Simulation summary

We ran GGA-PBEsol on Cd5 Hg2 Se2 Te8 Zn3 (Pm, #6) and found that its mean interatomic distance between cadmium and its 4 nearest neighbouring atoms is 2.755 Å and its mean interatomic distance between zinc and its 4 nearest neighbouring atoms is 2.625 Å.

We ran HSE on ZnCd5S2SeTe3 (Cm) and found that its mean interatomic distance between cadmium and its 4 nearest neighbouring atoms is 2.704 Å and its mean interatomic distance between zinc and its 4 nearest neighbouring atoms is 2.608 Å.

We ran r²SCAN on CdHg3S4 (Amm2) and found that its mean interatomic distance between cadmium and its 4 nearest neighbouring atoms is 2.556 Å.

When Cs2Zn7CdP2As4 (Fmm2) is calculated with r²SCAN, the mean interatomic distance between cadmium and its 4 nearest neighbouring atoms is 2.672 Å.

We ran HSE on Cd3 Hg2 S2 Se4 Zn1 (P1, #1) and found that its mean interatomic distance between cadmium and its 4 nearest neighbouring atoms is 2.613 Å.

We ran GGA-PBEsol on HgZnCd2S4 (Amm2) and found that its mean interatomic distance between cadmium and its 4 nearest neighbouring atoms is 2.521 Å.